Within optB88-vdW//r2SCAN+rVV10, the reaction RuCpEt(CO)2 → Ru(C5H5)Et(CO)* + CO* (RuCpEt(CO)2 = dicarbonyl(cyclopentadienyl)(ethyl)ruthenium) at a full inhibitor layer of butanethiol (bound by BuSH → C4H9S* + ½ H2; 5.6 per nm²) on pristine TiN(100) (supercell area of 1.78 nm²) (remark: not checked against measurements; a structure isn't fully relaxed; from a constrained structure, not a true saddle; other bonds change too; the reference layer relaxed to a lower form) is found to have a saddle-point energy relative to the isolated reactants of 5.18 eV and an inhibitor-induced shift in transition-state energy (inhibited minus uninhibited surface, each at its best site) of 5.68 eV.